Computed values

Q: What does PET-OMat-S (machine-learned potential) give for Ta2NbC3 (P4/nmm, #129)?
A: The mean atomic volume is 11.3 A^3/atom.

Task: estimate the PET-OMat-S (machine-learned potential) result for zincblende beryllium sulfide (biaxial ε∥ = +3%, (001) plane).
Answer: mean atomic volume 15.0 A^3/atom